Computed values

1. C-site vacancy in the interface region of SiO2 on a 4H-SiC(1-100) substrate, in 4H-SiC, 5.6 Å from interface 2, site coordinated by 4 Si: r2SCAN (remark: one site in one model; shallow levels aren't counted) thermodynamically stable charge state with E_F at the 4H-SiC valence band maximum 2 e, q at E_F = E_CBM (4H-SiC) -2 e